formula, system, method, result
"H-transfer step from adsorbed Ru(OH) to the Ru(10-15) surface, Ru(OH)* → RuO* + H*", -, rev-vdW-DF2, O-H distance in the transition state (breaking bond) 1.43 Å; magnitude of the transition state's imaginary frequency (rigid slab) 1282 cm-1; net Bader charge on the adsorbate in the transition state -0.16 e; zero-point correction to the forward barrier -0.18 eV
protonation of adsorbed acac by HCOOH* to form Hacac* and HCOO* on Mo(111), "Hacac: acetylacetone (enol), acac: acetylacetonate", rev-vdW-DF2, O-H distance in the transition state (breaking bond) 1.16 Å; O-H distance in the transition state (forming bond) 1.30 Å; magnitude of the transition state's imaginary frequency (rigid slab) 803 cm-1; net Bader charge on the adsorbate in the transition state -2.44 e; zero-point correction to the forward barrier -0.09 eV
protonation of adsorbed acac by H2O* to form Hacac* and OH* on Co(0001), "Hacac: acetylacetone (enol), acac: acetylacetonate", rev-vdW-DF2, O-H distance in the transition state (breaking bond) 1.29 Å; O-H distance in the transition state (forming bond) 1.15 Å; magnitude of the transition state's imaginary frequency (rigid slab) 494 cm-1; net Bader charge on the adsorbate in the transition state -1.22 e; zero-point correction to the forward barrier -0.09 eV
dissociation of adsorbed CH3CH(CH3)OH into adsorbed CH3CH(CH3)O and H on F-precovered Ir(111) (11.6 F atoms per nm²), 1.03 nm² cell, rev-vdW-DF2, O-H distance in the transition state (breaking bond) 1.46 Å; magnitude of the transition state's imaginary frequency (rigid slab) 1060 cm-1; net Bader charge on the adsorbate in the transition state 0.25 e; zero-point correction to the forward barrier -0.25 eV
the reaction OH* → H* + O* on Rh(211), -, rev-vdW-DF2, O-H distance in the transition state (breaking bond) 1.46 Å; magnitude of the transition state's imaginary frequency (rigid slab) 1245 cm-1; net Bader charge on the adsorbate in the transition state -0.62 e; zero-point correction to the forward barrier -0.22 eV
the reaction COOH* → CO2* + H* on Mo/Si-terminated tetragonal MoSi2(110), -, rev-vdW-DF2, O-H distance in the transition state (breaking bond) 1.33 Å; magnitude of the transition state's imaginary frequency (rigid slab) 1272 cm-1; net Bader charge on the adsorbate in the transition state -0.72 e; zero-point correction to the forward barrier -0.21 eV